First-principles data

- (101)-oriented α-cristobalite SiO$_2$ with a single-silanol surface concentration of 4.9 × 10¹⁴ cm⁻², O atom (bonded to C and Al) of intact adsorbed Al(OEt)3, adsorption density 0.61 nm⁻²: HSE06 ΔSCF on r2SCAN+rVV10 geometries (remark: its lab check passed, but had no case like this) O 1s core ionization energy (relative to the vacuum level of the surface with no adsorbate, calibrated using one experimental peak) 536.54 eV, O 1s core-level shift with respect to the substrate line -1.41 eV
- hydroxyl-covered anatase TiO$_2$(001) with a terminal OH density of 4.7 × 10¹⁴ cm⁻², surface O atom (bonded to 2 Ti, and to Ti of the adsorbate; 0.8 Å below the adsorbate-free surface's top heavy atom) beside intact adsorbed TiCl4, adsorption density 0.78 nm⁻²: PBEsol ΔSCF on r2SCAN+rVV10 geometries (remark: its lab check passed, but had no case like this; the real surface's full reconstruction is left out; a bond of the surface opens) O 1s core ionization energy (relative to the vacuum level of the surface with no adsorbate, calibrated using one experimental peak) 536.28 eV, O 1s core-level shift with respect to the substrate line 0.60 eV
- (111) surface of TiN with a full NH overlayer where the next nitrogen layer would lie, O atom (bonded to Ru; accepting an H bond from N; one of 2 alike) of intact adsorbed RuO4, adsorption density 1.08 nm⁻²: PBEsol ΔSCF on r2SCAN+rVV10 geometries (remark: its lab check passed, but had no case like this; an idealized termination; a bond of the surface opens) O 1s BE (vs. E$_F$, one-point calibration to experiment) 529.71 eV
- β-Si$_3$N$_4$(0001) (6.0 NH$_2$/nm², 6.0 NH/nm²), O atom (in C5CrO5; bonded to C; 5.1 Å above the adsorbate-free surface's top heavy atom) of the adsorbed product of the step Cr(CO)6 → Cr(CO)5* + CO, adsorption density 0.67 nm⁻²: HSE06 ΔSCF on r2SCAN+rVV10 geometries (remark: its lab check passed, but had no case like this; the product may have lower forms) O 1s core ionization energy (relative to the vacuum level of the surface with no adsorbate, calibrated using one experimental peak) 536.81 eV
- clean Cu$_2$O(111) slab, O atom (bonded to H and C, and to Cu of the surface; donating an H bond to O) of intact adsorbed EtOH, adsorption density 0.81 nm⁻²: r2SCAN ΔSCF on r2SCAN+rVV10 geometries (remark: its lab check passed, but had no case like this; another termination may be more stable; the surface is metastable, as it has a lower form; includes a rearrangement of the slab) O 1s core ionization energy (relative to the vacuum level of the surface with no adsorbate, calibrated using one experimental peak) 538.71 eV, O 1s core-level shift with respect to the substrate line 2.98 eV, initial-state O 1s chemical shift referenced to the substrate signal 1.12 eV, final-state relaxation term in BE(O 1s) − BE(substrate O 1s) 1.86 eV
- OH-terminated amorphous Al$_2$O$_3$ (7.2 OH nm⁻²), surface O atom (bonded to H and 2 Al, and to Zr of the adsorbate; donating an H bond to O; 1.2 Å below the adsorbate-free surface's top heavy atom) beside intact adsorbed Zr(NEtMe)4, adsorption density 0.45 nm⁻²: PBEsol ΔSCF on r2SCAN+rVV10 geometries (remark: its lab check passed, but had no case like this; one small patch, and a learned potential made the glass; the surface is metastable, as it has a lower form; at best metastable, as a reacted form is lower; a bond of the surface opens) O 1s core ionization energy (relative to the vacuum level of the surface with no adsorbate, calibrated using one experimental peak) 537.17 eV, O 1s core-level shift with respect to the substrate line 1.13 eV
- fluorinated monoclinic HfO2(-111), with 18.3 F per nm², surface O atom (bonded to 3 Hf; 3.3 Å below the adsorbate-free surface's top heavy atom; one of 2 alike) beside intact adsorbed Zr(NMe2)4, coverage 0.76 per nm²: HSE06 ΔSCF on r2SCAN+rVV10 geometries (remark: its lab check passed, but had no case like this; the surface is metastable, as it has a lower form; a bond of the surface opens) O 1s core ionization energy (relative to the vacuum level of the surface with no adsorbate, calibrated using one experimental peak) 537.61 eV, O 1s core-level shift with respect to the substrate line -0.34 eV
- hydroxylated wurtzite ZnO(0001) (5.6 bridging OH/nm²), surface O atom (bonded to 2 H and Zn; donating an H bond to F, donating an H bond to O; 0.5 Å above the adsorbate-free surface's top heavy atom) beside intact adsorbed MoF6, adsorption density 0.92 nm⁻²: PBEsol ΔSCF on r2SCAN+rVV10 geometries (remark: its lab check passed, but had no case like this; the slab has an unscreened polarization field; partly dissociated, with a bond stretched by over 18%; the slab's own field lowers the top's lines by roughly 0.2 eV against the substrate's; a bond of the surface opens) O 1s core ionization energy (relative to the vacuum level of the surface with no adsorbate, calibrated using one experimental peak) 535.97 eV, O 1s core-level shift with respect to the substrate line 2.45 eV
- amorphous Al$_2$O$_3$ sandwiched between W(110) electrodes with 6.2 additional O atoms/nm², O atom (bonded to 3 Al at 1.70 to 1.86 Å; 2.7 Å from the defect's centre; 3.3 Å into the amorphous Al2O3 from the electrode's outer plane) at interstitial O (1.4 Å outside the electrode's outer plane) in a stack: LAK ΔSCF on r2SCAN geometries (remark: atoms' shifts narrowly missed their lab check; one small model of the interface; the stack has a lower, rebuilt form; the oxide's binding energies are probably too high) Fermi-level-referenced O 1s binding energy (calibrated with one measured line) 531.78 eV
- amorphous HfO2 between TiN(111) electrodes with 5.2 more O per nm², O atom (bonded to 3 Hf at 2.02 to 2.17 Å; 3.8 Å into the amorphous HfO2 from the electrode's outer plane) in a stack: LAK ΔSCF on r2SCAN geometries (remark: atoms' shifts narrowly missed their lab check; one small model of the interface; the stack has a lower, rebuilt form; the oxide's binding energies are probably too high) Fermi-level-referenced O 1s binding energy (calibrated with one measured line) 531.62 eV
- hydroxylated ($\bar{1}$11) surface of monoclinic ZrO$_2$ with 4.5 bridging OH groups per nm², surface O atom (bonded to H and Zr, and to Hf of the adsorbate; 0.9 Å above the adsorbate-free surface's top heavy atom) beside intact adsorbed HfCp2Cl2, adsorption density 0.75 nm⁻²: PBEsol ΔSCF on r2SCAN+rVV10 geometries (remark: its lab check passed, but had no case like this; partly dissociated, with a bond stretched by over 18%; at best metastable, as a reacted form is lower; a bond of the surface opens) O 1s core ionization energy (relative to the vacuum level of the surface with no adsorbate, calibrated using one experimental peak) 536.34 eV, O 1s core-level shift with respect to the substrate line 1.51 eV
- hydroxylated hexagonal La2O3(0001), with 10.0 OH per nm², surface O atom (bonded to H and 2 La, and to Zr of the adsorbate; level with the adsorbate-free surface's top heavy atom) beside the adsorbed product of the step O-H* + O-Zr(NEtMe)3* → (O)2Zr(NEtMe)2* + HNEtMe (earlier: Zr(NEtMe)4 binds at O-H and loses NEtMe as HNEtMe), coverage 0.83 per nm²: r2SCAN ΔSCF on r2SCAN+rVV10 geometries (remark: its lab check passed, but had no case like this; one of several forms of this termination; the surface is metastable, as it has a lower form; the product may have lower forms; a little less sure, as it converged slowly) O 1s core ionization energy (relative to the vacuum level of the surface with no adsorbate, calibrated using one experimental peak) 534.81 eV